Simulation summary

| crystal | symmetry | system | functional | remark | result |
|---|---|---|---|---|---|
| scheelite-type SrMoO4 | I41/a | - | HSE | - | directionally averaged hole effective mass (harmonic mean) 2.575 m_0 |
| NaMg2AlS4 | I-42m | - | HSE | doubtful | directionally averaged hole effective mass (harmonic mean) 1.818 m_0 |
| Sc2O2ClBr | Pmm2 | sheet, 3 layers | r²SCAN+D3(BJ) | - | directionally averaged hole effective mass (harmonic mean) 1.148 m_0 |
| In2Al5GaP6Sb2 | Pm | - | r²SCAN | - | directionally averaged hole effective mass (harmonic mean) 0.243 m_0; mixing energy relative to InAl3P3Sb and InGa3P3Sb in the R3m structure -13.03 meV per atom |
| ScTaCo2Bi2 | Pmn21 | - | SG4 | doubtful | directionally averaged hole effective mass (harmonic mean) 0.694 m_0 |
| Sr2TaNbN2O4 | I4 | - | DFT-LDA | - | directionally averaged hole effective mass (harmonic mean) 0.483 m_0 |
| Ga5P4Sb | Cm | - | mBEEF | doubtful | directionally averaged hole effective mass (harmonic mean) 0.301 m_0 |
| CdHgMg2SSe3 | Cm | - | r²SCAN | - | directionally averaged hole effective mass (harmonic mean) 0.364 m_0; mixing energy relative to Cd2Mg2SSe3 and Hg2Mg2SSe3 in the P3m1 structure 1.264 meV per atom |
| Cd2HgZn2S5 | Cm | - | GGA-PBEsol | - | directionally averaged hole effective mass (harmonic mean) 0.268 m_0; mixing energy relative to Hg3Zn2S5 and Cd3Zn2S5 in the Cm structure 0.367 meV per atom |
| CaZnSO | Pmm2 | - | r²SCAN+rVV10 | doubtful | directionally averaged hole effective mass (harmonic mean) 0.614 m_0 |
| Ag4CdHgBr8 | Amm2 | - | GGA-PBEsol | - | directionally averaged hole effective mass (harmonic mean) 0.666 m_0; mixing energy relative to Ag2HgBr4 and Ag2CdBr4 in the I-42m structure -0.010 meV per atom |
| SrMg2Sb2O8 | P-3 | - | optB88-vdW | doubtful | directionally averaged hole effective mass (harmonic mean) 6.668 m_0 |